Simulation summary

formula, symmetry, case, method, remark, result
cubic FeCoSb, #216, "double counting: fixed, bands: r2scan, kelvin: 600", "r²SCAN+DMFT at 600 K with a fixed double counting, paramagnetic", -, paramagnet's gap by DMFT 0.0 eV; paramagnet's largest lasting local moment along one axis by DMFT 2.50 μB; largest instantaneous local moment along one axis by DMFT 2.74 μB
tetragonal VPd5Te, #123, "double counting: fixed, bands: r2scan, kelvin: 600", "r²SCAN+DMFT at 600 K with a fixed double counting, paramagnetic", -, paramagnet's gap by DMFT 0.0 eV; paramagnet's largest lasting local moment along one axis by DMFT 2.10 μB; largest instantaneous local moment along one axis by DMFT 2.57 μB
monoclinic Sc2Ti2N3, #12, -, "PBEsol+DMFT at 600 K with a fixed double counting, paramagnetic", -, "paramagnet's gap by DMFT 0.0 eV; mass enhancement by DMFT 1.13; electronic heat capacity coefficient γ by DMFT, per formula unit 7.8 mJ/(mol K²); largest instantaneous local moment along one axis by DMFT 1.49 μB; paramagnet's largest lasting local moment along one axis by DMFT 0.09 μB"
orthorhombic NaCaNi2Ti8N12, #51, -, "PBEsol+DMFT at 600 K with a fixed double counting, paramagnetic", -, "paramagnet's gap by DMFT 0.0 eV; mass enhancement by DMFT 2.87; electronic heat capacity coefficient γ by DMFT, per formula unit 110.2 mJ/(mol K²); largest instantaneous local moment along one axis by DMFT 1.36 μB; paramagnet's largest lasting local moment along one axis by DMFT 0.56 μB"
VGe, P213, -, "r²SCAN+DMFT at 600 K with a fixed double counting, paramagnetic", -, "paramagnet's gap by DMFT 0.0 eV; mass enhancement by DMFT 1.26; electronic heat capacity coefficient γ by DMFT, per formula unit 2.8 mJ/(mol K²); instantaneous local moment by DMFT 1.86 μB; lasting local moment by DMFT 0.17 μB"
trigonal Nb2MnC2, #164, "double counting: fixed, bands: pbesol, kelvin: 600", "PBEsol+DMFT at 600 K with a fixed double counting, paramagnetic", -, paramagnet's gap by DMFT 0.0 eV; paramagnet's largest lasting local moment along one axis by DMFT 1.87 μB; largest instantaneous local moment along one axis by DMFT 2.58 μB
TiNiSi-type MnCoSi, -, "double counting: fixed, bands: r2scan, kelvin: 600", "r²SCAN+DMFT at 600 K with a fixed double counting, paramagnetic", -, paramagnet's gap by DMFT 0.0 eV
hexagonal CaLaNi4Pt6, #191, "double counting: fixed, kelvin: 600", "PBEsol+DMFT at 600 K with a fixed double counting, paramagnetic", -, "paramagnet's gap by DMFT 0.0 eV; mass enhancement by DMFT 1.40; electronic heat capacity coefficient γ by DMFT, per formula unit 34.0 mJ/(mol K²); paramagnet's largest lasting local moment along one axis by DMFT 0.20 μB; largest instantaneous local moment along one axis by DMFT 1.04 μB"
NbFeSi, Pnma, "double counting: fixed, bands: pbesol, kelvin: 600", "PBEsol+DMFT at 600 K with a fixed double counting, paramagnetic", -, "paramagnet's gap by DMFT 0.0 eV; mass enhancement by DMFT 2.50; electronic heat capacity coefficient γ by DMFT, per formula unit 27.4 mJ/(mol K²); paramagnet's largest lasting local moment along one axis by DMFT 1.10 μB; largest instantaneous local moment along one axis by DMFT 1.97 μB"
trigonal Fe2Rh, #164, "u: 6.2, double counting: fixed, bands: r2scan, kelvin: 600", "r²SCAN+DMFT at 600 K with U = 6.2 eV and a fixed double counting, paramagnetic", -, paramagnet's gap by DMFT 0.0 eV; paramagnet's largest lasting local moment along one axis by DMFT 2.57 μB; largest instantaneous local moment along one axis by DMFT 2.80 μB
tetragonal TiCoPd2, #99, "double counting: fixed, bands: pbesol, kelvin: 600", "PBEsol+DMFT at 600 K with a fixed double counting, paramagnetic", -, "paramagnet's gap by DMFT 0.0 eV; mass enhancement by DMFT 1.86; electronic heat capacity coefficient γ by DMFT, per formula unit 22.9 mJ/(mol K²); paramagnet's largest lasting local moment along one axis by DMFT 0.93 μB; largest instantaneous local moment along one axis by DMFT 1.62 μB"
orthorhombic potassium manganate(VI) (K2MnO4), #62, "j: 0.2, double counting: following, bands: pbesol, kelvin: 600", "PBEsol+DMFT at 600 K with J = 0.2 eV, paramagnetic", -, paramagnet's gap by DMFT 0.0 eV; paramagnet's largest lasting local moment along one axis by DMFT 0.67 μB; largest instantaneous local moment along one axis by DMFT 1.69 μB
orthorhombic BaSrRuNbO6, #70, "double counting: following, bands: pbesol, kelvin: 600", "PBEsol+DMFT at 600 K, paramagnetic", -, "paramagnet's gap by DMFT 0.0 eV; mass enhancement by DMFT 1.91; electronic heat capacity coefficient γ by DMFT, per formula unit 15.5 mJ/(mol K²); paramagnet's largest lasting local moment along one axis by DMFT 0.57 μB; largest instantaneous local moment along one axis by DMFT 1.39 μB"
cubic Ti3MnRu2O, #227, "double counting: fixed, bands: pbesol, kelvin: 600", "PBEsol+DMFT at 600 K with a fixed double counting, paramagnetic", -, paramagnet's gap by DMFT 0.0 eV; lasting local moment by DMFT 2.51 μB; instantaneous local moment by DMFT 2.97 μB
Pr3Lu3CrSbTe, Pnnm, -, "r²SCAN+DMFT at 600 K with a fixed double counting, paramagnetic", 4f levels left out; 4f moments left out, paramagnet's gap by DMFT 0.0 eV; instantaneous local moment by DMFT 3.97 μB; lasting local moment by DMFT 3.78 μB
hexagonal Ti11CrGa6, #189, "double counting: fixed, bands: pbesol, kelvin: 600", "PBEsol+DMFT at 600 K with a fixed double counting, paramagnetic", -, "paramagnet's gap by DMFT 0.0 eV; mass enhancement by DMFT 1.39; electronic heat capacity coefficient γ by DMFT, per formula unit 75.7 mJ/(mol K²); lasting local moment by DMFT 1.46 μB; instantaneous local moment by DMFT 2.67 μB"